Simulation summary

Cd₄SO₃ in P6₃mc by WC => energy of mixing from CdS and CdO in the P63mc structure 24.93 meV/atom